crystal; space group; system; functional; result
indium sulfide (In3S4); Fd-3m; -; r2SCAN; "temperature coefficient of resistivity at 300 K 0.35 % per K; ρ(77 K) 28 μΩ cm; lowest 8 nm nanowire resistivity among the three axes at 300 K 170 μΩ cm; current-weighted carrier mean free path ℓ (300 K) 1.8 nm; Drude relaxation time at 300 K 2.7 fs; electronic thermal conductivity from the Wiedemann–Franz law at 300 K 5.0 W/mK"
BaAg2GeSe3S; P1; electrons; HSE06 with spin–orbit coupling; "maximum power factor divided by relaxation time at 300 K with a Seebeck coefficient magnitude of at least 100 μV/K 4.7 ×10¹⁰ W/(m K² s); maximum power factor divided by relaxation time at 600 K with a Seebeck coefficient magnitude of at least 100 μV/K 13 ×10¹⁰ W/(m K² s); maximum power factor divided by relaxation time at 900 K with a Seebeck coefficient magnitude of at least 100 μV/K 25 ×10¹⁰ W/(m K² s)"
BeZnGe2As4; I-4; Ge 3d core level, reference: germanium, in space group 227; r2SCAN; "core-electron binding energy (CEBE) measured from the VB top 29.80 eV; core-level shift (CLS) 0.44 eV; ΔBE (initial-state contribution) 0.36 eV; screening correction to the initial-state core-level shift 0.08 eV"
thulium gold antimonide (Tm3Au3Sb4); I-43d; at T = 600 K; r2SCAN; "median MFP of heat-carrying phonons 20 nm; median vg (heat carriers) 1.7 km s⁻¹; median lifetime of heat-carrying phonons 11 ps"
beta-ferric oxide; -; at T = 600 K; r2SCAN+U; "size of cubic forces relative to harmonic forces in per cent for classical thermal motion 21; four-phonon scattering as a percentage of all scattering of heat-carrying phonons 6; coherence contribution to lattice thermal conductivity in percent 28"
ScGeNbO6; P42nm; -; r2SCAN; average ħω_LO 87 meV
barium indium aluminum oxide (Ba2InAlO5); P6_3/mmc; holes; HSE06 with spin–orbit coupling; "S (600 K, doping 1e+18 cm⁻³) 788 μV K⁻¹; S (600 K, doping 1e+19 cm⁻³) 590 μV K⁻¹; S (600 K, doping 1e+20 cm⁻³) 392 μV K⁻¹; S (600 K, doping 1e+21 cm⁻³) 196 μV K⁻¹"
MgSc2SnO6; R3; at 600 K; r2SCAN; "κL,a 5.2 W/mK; lattice contribution to the b-axis thermal conductivity 5.2 W/mK; lattice thermal conductivity along the c axis 5.0 W/mK"
SrMg2WN4; Pmn21; -; r2SCAN; "highest longitudinal piezoelectric constant e 0.78 C/m²; largest longitudinal piezoelectric charge coefficient 7.4 pC/N; maximum piezoelectric strain constant in shear 16.4 pC/N; magnitude of the hydrostatic piezoelectric strain constant 1.7 pC/N; largest longitudinal piezoelectric voltage constant 74.7 mV m/N; highest thickness coupling coefficient k_t² 3.7 %"
HgZnSeS; R3m; holes; HSE06 with spin–orbit coupling; maximum power factor divided by relaxation time at 300 K with a Seebeck coefficient magnitude of at least 100 μV/K 8.9 ×10¹⁰ W/(m K² s)
RuPSe; P2_1/c; holes; HSE06 with spin–orbit coupling; "S (900 K, doping 1e+18 cm⁻³) 345 μV K⁻¹; S (900 K, doping 1e+19 cm⁻³) 424 μV K⁻¹; S (900 K, doping 1e+20 cm⁻³) 244 μV K⁻¹; S (900 K, doping 1e+21 cm⁻³) 113 μV K⁻¹"
alpha-germanium selenide; -; at T = 300 K; r2SCAN+rVV10; "frequency at 50% cumulative lattice thermal conductivity 50 cm^-1; frequency at 90% cumulative lattice thermal conductivity 100 cm^-1"